Calculated properties

Compound, Symmetry, Method, Result
C16H10O5, Pc, r²SCAN+rVV10, electron mass 4° off the a-axis 1.6 m₀; effective mass of electrons along the crystallographic b axis 6.0 m₀; effective electron mass at 4° to the ab-plane normal 12 m₀
Mo5Li12O17, P-1, r²SCAN+U, electron m* at 3° relative to [110] 2.8 m₀; electron m* at 16° relative to [1−10] 4.2 m₀
PaOBr3, C2/m, r²SCAN+rVV10, effective mass of electrons along the crystallographic b axis 9.0 m₀
C10H9NO5S, P-1, r²SCAN+rVV10, electron m* at 17° relative to [1−10] 4.6 m₀; electron m* at 24° relative to [110] 6.5 m₀; effective electron mass at 14° to the ab-plane normal 21 m₀
Rb2CsHTe, P4/mmm, r²SCAN+rVV10, effective mass of conduction electrons within the a–b plane 0.44 m₀; m_e*[001] 0.43 m₀
Cs2RbSb2Br9, P-3m1, r²SCAN+rVV10, effective mass of conduction electrons within the a–b plane 0.40 m₀; m_e*[001] 0.45 m₀
WO8P2, Pnma, r²SCAN+rVV10, effective mass of electrons along the crystallographic b axis 0.49 m₀; m_e*[001] 25 m₀
Ca3SrN2Br2, Pm, r²SCAN, electron m* at 7° relative to [10−1] 0.55 m₀; effective mass of electrons along the crystallographic b axis 0.68 m₀; electron effective mass along [101] 0.73 m₀
Tl3SbS4, P-1, r²SCAN+rVV10, electron m* at 5° relative to [1−10] 0.30 m₀; electron m* at 26° relative to [110] 0.39 m₀; effective mass of electrons at an angle of 16° to the crystallographic c axis 0.59 m₀
HfEuF7, P21, r²SCAN, effective mass of electrons along the crystallographic b axis 24 m₀
RuBiBaO6, P312, r²SCAN, effective mass of conduction electrons within the a–b plane 3.0 m₀; m_e*[001] 11 m₀
KCuPO4, Pbca, r²SCAN, electron mass parallel to the a-axis 3.6 m₀; effective mass of electrons along the crystallographic b axis 14 m₀
Zn3Mn3As4O16, P21/c, r²SCAN+U, out-of-plane (⊥ ab) electron effective mass m* 0.38 m₀; effective mass of electrons along the crystallographic b axis 0.39 m₀; electron mass parallel to the a-axis 0.39 m₀
LiZnH3, P21/m, r²SCAN+rVV10, effective mass of electrons along the crystallographic b axis 0.28 m₀; electron m* at 17° relative to [10−1] 1.6 m₀; electron m* at 2° relative to [101] 2.2 m₀
C6H4N2O10Zn, C2/c, r²SCAN+rVV10, effective mass of electrons at an angle of 3° to the crystallographic c axis 16 m₀; effective mass of electrons along the crystallographic b axis 22 m₀
Hg2Fr3F7, I4/mmm, r²SCAN, effective mass of conduction electrons within the a–b plane 0.44 m₀; m_e*[001] 0.58 m₀
C2H9BKN, P21/c, r²SCAN+rVV10, effective electron mass at 8° to the ab-plane normal 0.60 m₀; effective mass of electrons along the crystallographic b axis 0.71 m₀; electron mass 8° off the a-axis 1.8 m₀
Mn6(PO4)4·H2O, Cc, r²SCAN+U, electron m* at 10° relative to [101] 0.49 m₀; effective mass of electrons along the crystallographic b axis 0.50 m₀; electron m* at 18° relative to [10−1] 0.51 m₀
C16H8S4Se4, P-1, r²SCAN+rVV10, electron m* at 16° relative to [1−1−1] 1.4 m₀; electron m* at 19° relative to [111] 2.5 m₀; electron m* at 16° relative to [01−1] 6.3 m₀
Bi2TiO5, Pnma, r²SCAN, effective mass of electrons along the crystallographic b axis 0.98 m₀; electron mass parallel to the a-axis 1.2 m₀; m_e*[001] 2.7 m₀
K2Na2P4O12·2H2O, P-1, r²SCAN, effective electron mass at 7° to the ab-plane normal 0.57 m₀; electron effective mass perpendicular to that direction 0.53 m₀
GaLaBa2Te5, P-1, r²SCAN+rVV10, electron effective mass at 2° from the b axis 0.34 m₀; m_n* at 11° to the bc-plane normal 0.53 m₀; effective electron mass at 7° to the ab-plane normal 1.4 m₀
Tutton salt Rb2Ni(SeO4)2·6H2O, -, r²SCAN+U, electron mass 6° off the a-axis 0.60 m₀; effective electron mass at 6° to the ab-plane normal 0.61 m₀; effective mass of electrons along the crystallographic b axis 0.63 m₀
VGaO4, C2/m, r²SCAN, effective mass of electrons along the crystallographic b axis 0.95 m₀; effective electron mass along a* 21 m₀